First-principles data

HSE06 ΔSCF on r2SCAN geometries run on amorphous mixed oxide of indium, gallium and zinc in the atomic proportions 3:1:2, O atom (neighbours Ga at 1.82 Å (which has 4 O), In at 2.12 Å (5 O), In at 2.20 Å (6 O); 3.98 Å from the defect) at interstitial H (charge -1; as H on metal; nearest metals In at 1.8 Å, In at 2.0 Å, In at 2.8 Å, In at 3.0 Å and In at 3.4 Å) (remark: not checked against measurements; a learned potential made the glass; usually not the lowest form at this charge; includes a lasting rearrangement of the glass; without the cell's charged background, about 0.2 eV higher per unit of positive charge) finished: core-level O 1s binding-energy shift (relative to its element's mean in the defect-free film) = 0.05 eV
harmonic transition-state theory on r2SCAN+rVV10//rev-vdW-DF2 run on reaction SiF3I(a) → SiF2I(a) + F(a) on δ-Ni2Si(100), Ni termination, b < a < c axis convention (remark: the same calculation in rev-vdW-DF2 missed its lab check on barriers; a bond is so stretched that an adsorbate may be little more than its pieces; DFT didn't follow the whole path) finished: log10 of the backward rate constant in s⁻¹ (300 °C, per site at unit coverages) = -1.5
r2SCAN+rVV10 run on organosilicate glass (SiCOH) with one methyl group to three Si (modelled as Si30C10O55H30), reaction Si-CH3 + H2O → Si-OH + CH4 of one molecule with one Si-CH3 bond, at one 1.83 Å bond picked for a low transition state, with the attacked Si bonded to 3 O and 1 C, and the leaving C to 3 H and 1 Si at angles of 109°, 111° and 113° to the bond (remark: barely checked against measurements; the glass is a bond-switching model; probably about 0.2 eV too low, to judge by coupled cluster on molecules) finished: transition-state energy (relative to the free gas and the empty glass) = 1.40 eV, activation barrier (from the molecule's lowest state beside the bond) = 1.77 eV
scalar-relativistic r2SCAN run on an isolated pair of neutral Na and Bi atoms, lowest electronic state found, positive if the Bi end is positive finished: dipole moment (0.25 Å apart) = -3.68 D, dipole moment (0.3 Å apart) = -2.58 D, dipole moment (0.35 Å apart) = -0.89 D, dipole moment (0.4 Å apart) = 0.31 D, dipole moment (0.45 Å apart) = 1.40 D, dipole moment (0.5 Å apart) = 2.36 D
ωB97M(2) with measured sublimation enthalpies run on reaction Cu(dmap)2(g) → Cu(s) + 2 CH3N(CH3)CH2C(CH3)O(g) + H2(g), dmap: 1-dimethylamino-2-propoxide (remark: the same calculation in ωB97M-V missed its lab check) finished: reaction enthalpy at 298 K = 0.35 eV
RPBE on r2SCAN geometries run on CTa2 (P-3m1, No. 164), point defect Cu_i (remark: not checked against measurements) finished: solution energy (against bulk Cu) = 4.19 eV
DFT-r2SCAN run on Cl-for-O substitution in amorphous In-Zn oxide with 1 In to every 2 Zn, charge -1, as a chloride ion, with two electrons trapped near it, with Cl bonded to Zn at 2.38 Å, Zn at 2.54 Å (remark: a learned potential made the glass; in a larger cell the conduction band may take its electrons) finished: highest harmonic wavenumber of the defect's atoms, with the host held = 210 cm-1, Bader charge of that Cl = -0.67 e
PBEsol ΔSCF on r2SCAN+rVV10 geometries run on bare RuAl(110), surface Ru atom (bonded to H, 6 Al and 4 Ru; 0.1 Å above the adsorbate-free surface's top heavy atom; one of 2 alike) beside reacted SiH3(NiPr2) (split into C6H15NSi (on Al and Ru) and 2 × H (on Ru)), coverage 1.00 per nm² (remark: its lab check passed, but had no case like this; other products may be lower) finished: core-level Ru 3d5/2 binding-energy shift (relative to the substrate's own line) = 0.01 eV
r2SCAN on r2SCAN+rVV10 geometries run on clean GaN(10-10) surface, surface N atom (bonded to 3 Ga, and to In of the adsorbate; level with the adsorbate-free surface's top heavy atom) beside reacted InMe3 (split into CH3In (on Ga and N), CH3 (on N) and CH3 (on Ga)), at a coverage of 1.01/nm² (remark: other products may be lower) finished: Bader charge of N (ground state) = -1.57 e, Bader charge of N (with the core hole, counting its charge) = -1.33 e
ωB97M-V//PBE0-D3(BJ) run on gas-phase reaction Si(NMe2)3(NiPr2) → Si(NHiPr)(NMe2)3 + propene (remark: not checked against measurements) finished: activation enthalpy at 298 K (one step) = 289.9 kJ/mol, Gibbs energy of activation at 298 K and 1 bar (one step) = 292 kJ/mol, Gibbs energy of activation at 500 K and 1 bar (one step) = 293 kJ/mol, Gibbs energy of activation at 700 K and 1 bar (one step) = 294 kJ/mol
r2SCAN+rVV10 run on CHF3 adsorbate on the clean (0001) surface of titanium, 0.84 intact molecules per nm² (remark: this method missed its lab check; the slab's magnetism is unchecked; the slab's magnetism is probably much exaggerated) finished: adsorption energy (negative if bound) = -0.20 eV
rev-vdW-DF2 run on CH3CHCHC adsorbed on Ru/Si-terminated CsCl-type RuSi(110) (remark: this method missed its lab check) finished: formation energy (against CH4(g) and H2(g)) = 3.68 eV
PBEsol (partly with r2SCAN force constants) + T-matrix and Boltzmann transport run on zinc-blende GaAs (F-43m), Se on As's site, charge +1, no free-carrier scattering, 1e20 defects/cm³ (remark: the same calculation in r2SCAN missed its lab check on dopants that give free carriers; the defect's scattering is probably a little low) finished: lattice thermal conductivity at 200 K = 51.3 W/(m K), lattice thermal conductivity at 400 K = 23.8 W/(m K), lattice thermal conductivity at 600 K = 15.0 W/(m K)
PBE0-D3(BJ)//ωB97X-D3(BJ) run on P(OH)⁻ formation by electron attachment to gas-phase PH(OH) with loss of a neutral hydrogen atom (remark: not checked against measurements) finished: thermochemical threshold energy at 0 K = 2.50 eV
DFT-PBEsol run on O in an interstitial site of the (114) symmetric tilt grain boundary about [1-10] in C11b WSi2, solute concentration at the boundary of 1 atom/0.82 nm² (remark: not checked against measurements) finished: segregation energy from an interstitial site in bulk WSi2 (negative if bound) (most stable site) = -2.54 eV
r2SCAN+rVV10 run on a-Al2O3 (7.2 OH/nm²), reaction O-H* + SiMe2(NMe2)2 → O-SiMe2(NMe2)* + HNMe2 (SiMe2(NMe2)2 = bis(dimethylamino)dimethylsilane), simulation cell cross-section 1.11 nm² (remark: this method missed its lab check on barriers; a higher saddle may lie on the way; one patch of a glass that a learned potential made; the slab has a lower form) finished: activation barrier (from the adsorbed state) = 0.86 eV, transition-state energy (relative to the separated reactants) = -0.55 eV